At the r2SCAN+D3(BJ)-ATM level, the (001) surface plane of Ca5Pd2 (C2/c) (3.8 Å film) shows a surface energy γ of 0.8 J/m². According to PET-MAD-S 1.6 (machine-learned potential), Mg3Y3Ir2Au (P-62m) has a K_0 of 87 GPa. At the r2SCAN level, the (100) surface of ZrAl2Si (I4/mmm) (7.7 Å film) shows an electronic DOS in a window of about ±0.2 eV centered on the Fermi energy of 0.379 states/eV per atom. According to r2SCAN+rVV10, a sheet of TlAsS2 (P-1) (1 layer) has a mean nearest-neighbour distance of 2.416 Å, an out-of-plane distance between the outermost atoms of 3.609 Å, a lattice parameter along the a axis of 5.851 Å and a b lattice parameter of 6.206 Å. According to PBEsol, VNi2Ga (I4/mmm) (remark: without LO-TO splitting) has a maximum zone-center phonon frequency (no LO-TO splitting) of 235 cm^-1. At the MACE-MPA-0 (machine-learned potential) level, yttrium replacing lanthanum in La2Cu2O5 (Pbam) (1 in 8) shows a substitutional energy of 0.1 eV. According to PBEsol, the (11-20) surface plane of AlB3P2As2 (P3m1) (8.4 Å film) has a surface energy γ of 0.7 J/m². According to r2SCAN+SOC, the (001) surface of LaIr4B4 (P42/n) (4.0 Å film) (remark: doubtful: it includes the strain energy of another functional's geometry) has a surface energy γ of 2.0 J/m². At the mBEEF level, ScTiPt (P-62m) shows a calculated VBM–CBM gap of 0.0 eV. At the LDA level, phosphorus replacing oxygen (site 2 of 3) in clinopyroxene magnesium metagermanate (1 in 24) shows a net magnetic moment of the simulation cell (spin only) of 1 μ_B and a maximum spin magnetic moment on a single atom of 0.615 μ_B. According to HSE06, RaB2SnO6 (R-3) has a calculated maximum bandgap in the neighbourhood of the Fermi energy of 5.501 eV and a calculated E_LUMO − E_HOMO of 5.501 eV. At the HSE06@PBE level, a (001) film of PbCl2 (about 9 Å thick, with Br for the outermost Cl) shows a calculated E_g (direct) of 4.432 eV. At the HSE06 level, a neutral Tl-on-Ac antisite in AcYTl2Se4 (P2/m) (32-atom cell, from the pure elements) (remark: doubtful: it includes the strain energy of another functional's geometry) shows a defect formation enthalpy ΔH_f of 5.7 eV. At the PET-OMAD-S (machine-learned potential) level, arsenic replacing silicon (4-fold site) in Ca2Ir4ZnSi3 (P-4m2) (1 in 9) shows a substitutional energy of 0.5 eV. At the PET-MAD-S 1.6 (machine-learned potential) level, ordered CdS0.2Se0.8 (I-4m2) shows a K_0 of 50 GPa. According to LDA, the neutral titanium vacancy in TiRhCuAl (F-43m) (32-atom cell, from the pure elements) (remark: doubtful: it includes the strain energy of another functional's geometry) has a defect formation enthalpy ΔH_f of 2.3 eV. According to HSE06, the (110) surface of LaNi2GeSb (P4/nmm) (8.6 Å film) (remark: doubtful: it includes the strain energy of another functional's geometry) has a surface energy γ of 1.2 J/m². According to HSE12s, the (010) surface plane of W2NiB2 (Immm) (6.8 Å film) (remark: doubtful) has an E_vac − E_F of 5.0 eV. According to HSE06, the (100) surface plane of Zn3SSeTe (Imm2) (10.1 Å film) has a calculated E_g (direct) of 2.412 eV. At the PET-OMat-S (machine-learned potential) level, Y4TeSe2 (R-3m) shows a K_0 of 62 GPa. According to HSE06, the (11-20) surface plane of FrZnBi (P-6m2) (7.0 Å film) has a calculated VBM–CBM gap of 1.2 eV. At the PBEsol level, the (010) surface of Pb5SSe3Te (Cm) (6.5 Å film) shows a surface energy γ of 0.5 J/m². At the PBEsol level, the (11-20) surface plane of ordered In0.5Ga0.5As (R-3m) (9.6 Å film) shows an electronic DOS in a window of about ±0.2 eV centered on the Fermi energy of 0.212 states/eV per atom. At the r2SCAN level, the (010) surface of ZrMoGe (Pnma) (3.5 Å film) shows a surface energy γ of 2.1 J/m². According to r2SCAN, nitrogen replacing oxygen (site 2 of 2) in Ba3Fe2O5Te (P4/mmm) (1 in 15) (remark: not the ground state) has a unit-cell parameter c of 12.20 Å, an average distance from the dopant site to its 2 nearest neighbors of 1.913 Å and a ΔV/V (per-atom volumes) of 0.463 %. According to HSE06, the (100) surface of SrPdRuGe2 (I-4m2) (8.4 Å film) has a calculated VBM–CBM gap of 0.0 eV. At the vdW-DF2 level, the neutral platinum vacancy in La2RhPtZn4 (Amm2) (32-atom cell) shows an electronic DOS in a window of about ±0.4 eV centered on the Fermi energy of 0.504 states/eV per atom. At the PBEsol level, the (110) surface plane of YZn4Ga2 (Cmmm) (3.9 Å film) shows a calculated VBM–CBM gap of 0.0 eV. At the SG4 level, thallium replacing gallium (next to 2 Ga, 6 Zn and 4 Zr) in Zr2Zn3Ga3 (Pmmm) (1 in 12) shows an electronic DOS in a window of about ±0.4 eV centered on the Fermi energy of 0.268 states/eV per atom. According to r2SCAN, a two-dimensional (2D) nanosheet of Ta3WSe8 (Cm) (1 layer) (remark: doubtful: it includes the strain energy of another functional's geometry) has a formation energy from the elements of -0.8 eV/atom. At the HSE06 level, the (110) surface plane of Ta5WRu4 (P4/mmm) (9.0 Å film) (remark: doubtful: it includes the strain energy of another functional's geometry) shows a surface energy γ of 2.4 J/m². At the PBEsol level, C substituting for N (4-fold site) in Ta4N5 (I4/m) (1 in 20) shows an electronic DOS in a window of about ±0.4 eV centered on the Fermi energy of 0.192 states/eV per atom.